Task: estimate the ωB97X-D3(BJ) result for the gas-phase ligand exchange TaH3Cp2 + AlCl3 → TaH2Cp2Cl + AlHCl2.
Answer: Ta-Cl distance (new bond in the first product) 2.49 Å, Ta-Cl Mayer bond order (new bond in the first product) 0.84, Hirshfeld charge on the Ta in the first product 0.35 e, Al-H distance (new bond in the second product) 1.56 Å, Al-H Mayer bond order (new bond in the second product) 0.96 and Hirshfeld charge on the Al in the second product 0.54 e

Task: estimate the DFT-HSE06 result for a complex of a C atom occupying an Al lattice site and a Si atom occupying an Al lattice site in alpha-Al2O3 (R-3c, no. 167) (in its lowest form at each charge) (remark: not checked against measurements).
Answer: change in formation energy at a hydrostatic volume change of -1.5% (charge +2, Fermi level at the valence band top) -33 meV, change in formation energy at a hydrostatic volume change of +1.5% (charge +2, Fermi level at the valence band top) 23 meV, change in formation energy at -2% biaxial strain in the (001) plane (charge +2, Fermi level at the valence band top) -256 meV, change in formation energy at +2% biaxial strain in the (001) plane (charge +2, Fermi level at the valence band top) 613 meV, change in formation energy at -1% strain under uniaxial stress along [100] (charge +2, Fermi level at the valence band top) -41 meV and change in formation energy at +1% strain under uniaxial stress along [100] (charge +2, Fermi level at the valence band top) 111 meV

Q: What does LDA on r²SCAN+rVV10 geometries give for a short-circuited Mo(110)/Hf0.5Zr0.5O2(001)/Mo(110) capacitor with a polar Pca2_1 film (8 cation planes thick, ordered alloy, bcc Mo strained to fit the film, abrupt single-domain model, polarization counted from cubic fluorite, with Mo in place of all the outermost cations and 1 O added for each outermost cation at its top interface, polarized away from the top interface) (remark: not checked against measurements; sensitive to spin; the film became distorted at an interface)?
A: The out-of-plane electric field in the film (negative if it opposes the polarization) is -6.6 MV/cm.

Q: What does DFT-PBEsol give for anatase TiO2 co-doped with 1 Ga and 1 V on Ti sites per 16 formula units (lowest arrangement found, stress-free) (remark: the same calculation in r2SCAN+rVV10 missed its lab check; these methods wrongly put other TiO2 phases below rutile)?
A: The energy relative to the rutile phase is -37.2 meV per formula unit.